Simulation summary

1. an interstitial O2 molecule in amorphous InGaZnO4 of low density (5.53 g/cm³), at a site beside a void where it rests at charge 0 as a triplet O2 molecule, with O bonded to no metal, and O bonded to no metal: r2SCAN (remark: a learned potential made the glass; not checked against measurements, and a related check on crystals missed; one site in one model; includes a lasting rearrangement of the glass; in a larger cell the conduction band may take its electrons) E_c − ε(2−/1−) -0.07 eV